Computed values

At the PBEsol level, Pd5Se4 (space group P21/c) shows a shortest interatomic distance d_min of 2.404 Å. According to WC, PdPtCuAl (space group Fmmm, No. 69) (remark: doubtful: it includes the strain energy of another functional's geometry) has a mixing enthalpy with respect to Pmmm Pt₂CuAl and Pmmm Pd₂CuAl of -13.44 meV/atom. At the HISS level, GdCuOSe(100) surface (space group P4/nmm, No. 129) (5.8-Å-thick slab) (remark: doubtful: it includes the strain energy of another functional's geometry) shows a γ_surf of 1.05 J m⁻². According to MVS, the (110) surface of TiPdNiGa (space group F-43m) (4.2 Å film) has an E_vac − E_F of 4.29 eV. At the r2SCAN level, a neutral carbon vacancy defect in TiHfCN (space group P4/mmm, No. 123) (supercell size: 32 atoms) shows an average DOS within approximately ±0.4 eV of the Fermi level of 0.281 states/eV per atom. According to MACE-MPA-0 (machine-learned potential), HfBC (space group P-6m2, No. 187) (remark: doubtful: it relaxed to a cell whose proportions differ from the given one's by over 8%) has a mean atomic volume of 9.0 Å³ per atom. At the LDA level, Y₂Ni₂Sn(010) surface (space group Immm, No. 71) (8.3-Å-thick slab) shows a theoretical bandgap of 0.00 eV. According to PBEsol, Ba₂PtSi(010) surface (space group Amm2, No. 38) (5.0-Å-thick slab) has a γ_surf of 0.47 J m⁻². According to r2SCAN, Ag₃Cu(100) surface (space group P4/nmm, No. 129) (5.7-Å-thick slab) has a theoretical bandgap of 0.00 eV. At the r2SCAN level, GdCuGe(11-20) surface (space group P6₃/mmc, No. 194) (4.2-Å-thick slab) shows a valence band maximum below the vacuum level of 3.92 eV. According to PBEsol, LaCN₂F(100) surface (space group Cmcm, No. 63) (3.8-Å-thick slab) has a γ_surf of 0.42 J m⁻². At the PBEsol+DMFT level, Ti₆Pb₂O (space group P-3m1, No. 164) shows a largest long-lived d-shell local moment in the paramagnetic state of 0.316 μB, a largest instantaneous d-shell magnetic moment of 1.678 μB and a mass enhancement m*/m of 1.388. At the BEEF-vdW level, Hf4Zn (space group Fmmm) shows an average DOS within approximately ±0.4 eV of the Fermi level of 1.055 states/eV per atom. At the PBEsol level, ordered Cd₀.₈Zn₀.₂S₀.₈Te₀.₂ (space group I-4m2, No. 119) shows an elastic stiffness constant C13 of 51.71 GPa, an elastic stiffness constant C33 of 72.26 GPa, an elastic stiffness constant C44 of 23.02 GPa, a VRH Poisson's ratio of 0.362, a longitudinal sound speed in the polycrystalline material of 4.039 km s⁻¹ and a transverse sound velocity v_t of the polycrystalline aggregate of 1.878 km s⁻¹. At the HISS level, LiLuS2 (space group R-3m) shows a mean atomic volume of 19.4 Å³ per atom. At the r²SCAN+rVV10 level, Ti₅V₃C₂N₂(010) surface (space group Cm, No. 8) (6.8-Å-thick slab) shows an average DOS within approximately ±0.2 eV of the Fermi level of 0.592 states/eV per atom and an electron spin polarization in an energy window around E_F of 11.26 %. According to PET-OMat-S (machine-learned potential), TiTa₅NiPt (space group Pmm2, No. 25) has a VRH shear modulus G of 77.60 GPa, an E_Hill of 205.1 GPa, a highest zone-center phonon frequency of the computed cell of 307.6 cm-1, a mixing enthalpy with respect to P-4m2 TiTa₅Pt₂ and P-4m2 TiTa₅Ni₂ of 9.450 meV/atom, a VRH Poisson's ratio of 0.321 and a longitudinal sound speed in the polycrystalline material of 4.437 km s⁻¹. At the PBEsol level, MgAuIn(110) surface (space group F-43m, No. 216) (11.4-Å-thick slab) shows a γ_surf of 0.89 J m⁻². According to r2SCAN, BaSr₂Lu₄O₉ (space group R3, No. 146) has a directionally averaged hole effective mass (harmonic mean) of 1.200 mₑ and a mixing enthalpy with respect to R3 Ba₃Lu₄O₉ and R3 Sr₃Lu₄O₉ of -12.19 meV/atom. At the HSEsol level, Pt substituting for Pd (site 3 of 7) in Fe3Pd13 (space group Amm2) (1 in 26) shows an average DOS within approximately ±0.4 eV of the Fermi level of 0.432 states/eV per atom, an electron spin polarization in an energy window around E_F of -49.27 %, a net spin magnetization integrated over the cell of 28.94 μB and a largest local magnetic moment (spin contribution) of 3.818 μB. At the HSE06 level, Mg₂PdAl(0001) surface (space group P6₃/mmc, No. 194) (12.9-Å-thick slab) (remark: doubtful: it includes the strain energy of another functional's geometry) shows a γ_surf of 0.84 J m⁻². At the PBEsol level, arsenic-site silicon (site 2 of 2) in ordered AlAs₀.₈Sb₀.₂ (space group Cm, No. 8) (on 1 of 12 sublattice sites) (remark: doubtful) shows a substitution energy of 1.89 eV. According to r2SCAN, the (11-20) surface of Pb4CdSTe4 (space group R-3m) (4.4 Å film) has a valence band maximum below the vacuum level of 5.04 eV. According to WC, germanium-site phosphorus (next to 2 Ge and 2 Sn) in SnGe₄C (space group I-4m2, No. 119) (on 1 of 20 sublattice sites) has an average DOS within approximately ±0.4 eV of the Fermi level of 0.193 states/eV per atom.